First-principles data

compound & case & theory & remark & result \\
\hline
(101) surface of α-cristobalite SiO2 with 4.9 Q³ silanols/nm² & band of the Hf-O stretch of O bonded to Hf and Zr (mixed with the Zr-O stretch of O bonded to Hf and Zr; one mode per cell) at the reacting site after the step Zr-O-H* + HfCl4 → Zr-O-HfCl3* + HCl (earlier: ZrCl4 binds at O-H and loses Cl as HCl, then H2O replaces the grafted group's Cl with OH, releasing HCl (three times)), computational cell 1.6 nm² in area & r²SCAN+rVV10 & such values missed their lab check in r2SCAN+rVV10; the product may have lower forms; less sure, as it couples to atoms that were held & harmonic frequency ω 624 1/cm \\
β-Si3N4(0001) covered with NH2 (6.0 nm⁻²) and NH (6.0 nm⁻²) & band of the bend of SiH bonded to two Cl and N (mixed with the symmetric Si-N stretch of NH bonded to two Si; skeletal bend at SiH bonded to two Cl and N; the lower in wavenumber of 2 such; one mode per cell) at the reacting site after the step N-H* + SiHCl3 → N-SiHCl2* + HCl, computational cell 1.5 nm² in area & r²SCAN+rVV10 & such values missed their lab check in r2SCAN+rVV10; the product may have lower forms & harmonic frequency ω 797 1/cm \\
wurtzite GaN & Al–vacancy defect pair (Al_Ga–V_Ga), charge -3, C1 symmetry, local vibrational mode: the 3rd highest of 5 found about its light atoms, in a phonon gap & PBEsol at r²SCAN's lattice & its lab check passed, but had no case like this & harmonic frequency ω 449 1/cm \\
(-111) facet of monoclinic HfO2 hydroxylated to 2.3 terminal and 2.3 bridging OH sites per nm² & band of the Si-O stretch of O bonded to three Hf and Si (mixed with the Hf-O stretch of O bonded to Hf and Si; one mode per cell) at the reacting site after the step O-H* + Si(nPr)Cl3 → O-Si(nPr)Cl2* + HCl, computational cell 1.3 nm² in area & rev-vdW-DF2 & such values missed their lab check in r2SCAN+rVV10; the product may have lower forms & harmonic frequency ω 561 1/cm \\
pristine Mo(110) & band of the antisymmetric Si-C stretch of CH3 bonded to Mo and Si (one mode per cell) at the reacting site after the step SiHMe3 → SiMe3* + H*, computational cell 1.1 nm² in area & r²SCAN+rVV10 & such values missed their lab check in r2SCAN+rVV10; the product may have lower forms & harmonic frequency ω 646 1/cm \\
amorphous InGaZnO4 with 6.9 OH/nm² & band of the Al-O stretch of OH bonded to Al (mixed with the Al-O stretch of O bonded to Al, Ga and Zn; the higher in wavenumber of 2 such; one mode per cell) at the reacting site after the step O-AlMe(OiPr)* + H2O → O-Al(OH)(OiPr)* + CH4 (earlier: AlMe2(OiPr) monomer binds at O-H and loses Me as CH4), computational cell 1.2 nm² in area & DFT-PBEsol & such values missed their lab check in r2SCAN+rVV10; one small patch, and a learned potential made the glass; the product may have lower forms & harmonic frequency ω 879 1/cm \\
pristine Rh(111) & band of the antisymmetric deformation of CH3 bonded to two Rh (the lower in wavenumber of 2 such; one mode per cell) at the reacting site after the step AlMe3 → AlMe2* + Me*, computational cell 1.0 nm² in area & r²SCAN+rVV10 & such values missed their lab check in r2SCAN+rVV10; the product may have lower forms & harmonic frequency ω 1256 1/cm; harmonic frequency ω of the deuterated analog (D for H) 903 1/cm \\
pristine Ru(0001) & band of the bend of CH bonded to two C and Ru (mixed with the antisymmetric deformation of CH3 bonded to C; C-C stretch of C bonded to two C and O; the highest in wavenumber of 4 such; one mode per cell) at the reacting site after the step Cu(acac)2 → Cu(acac)* + acac*, computational cell 1.0 nm² in area & r²SCAN+rVV10 & such values missed their lab check in r2SCAN+rVV10; the product may have lower forms & harmonic frequency ω 1404 1/cm \\